Simulation summary

Within HSE06, rhombohedral ZnAlBiTe (No. 160) is found to have an energy of formation of -0.31 eV per atom. Within PET-OMAD-S (machine-learned potential), hexagonal NbPtGe (No. 186) is found to have a shear modulus (Hill average) of 58.48 GPa, a Young's modulus (Hill average) of 159.0 GPa, an elastic constant C11 of 299.1 GPa, an elastic constant C12 of 207.2 GPa, an elastic constant C13 of 133.8 GPa and an elastic constant C33 of 214.7 GPa. orthorhombic ordered InAs0.4Sb0.6 (No. 44) was studied in r2SCAN, where its energy of formation equals -0.29 eV per atom. Ba2Al (I4/mmm) was studied in PBEsol+D3+SOC, where its density of states within about 0.2 eV of the Fermi level equals 0.749 states/eV per atom and its mean Fermi velocity equals 4.501 10⁵ m/s.